Computed values

formula & case & functional & remark & Hf 4f7/2 XPS binding energy referred to the vacuum level of the surface before adsorption and calibrated to a single measured peak [eV] \\
\hline
hydroxylated (-111) face of monoclinic-phase HfO2 bearing 2.3 terminal and 2.3 bridging OH groups per square nanometer & surface Hf atom (bonded to 6 O, and to O of the adsorbate; 1.9 Å below the adsorbate-free surface's top heavy atom; one of 2 alike) beside the adsorbed product of the step Mo(CO)6 → Mo(CO)5* + CO, coverage 0.76 per nm² & HSE06 ΔSCF on r2SCAN+rVV10 geometries & its lab check passed, but had no case like this; its calibration, in a metal, may not carry over; the product may have lower forms; less sure for a transition metal in a compound & 21.50 \\